| crystal | space group | system | theory | remark | smallest-magnitude principal value of the ¹⁷⁷Hf hyperfine tensor [MHz] | ¹⁷⁷Hf A-tensor eigenvalue of intermediate magnitude [MHz] | hafnium-177 hyperfine interaction tensor eigenvalue farthest from zero [MHz] |
|---|---|---|---|---|---|---|---|
| polar orthorhombic hafnium(IV) oxide | Pca21, no. 29 | nearest-neighbor Ta_Hf–Sr_Hf pair, charge -2, spin 1/2, about C1 symmetry, nucleus: Hf with 7 O at 2.03 to 2.25 Å, 3.37 Å from the atom with the most spin | DFT-HSE06 | hardly checked against measurements for such a metal; the electron may be partly the host's own; the isotropic part lacks core polarization | 7.64 | 8.30 | 8.71 |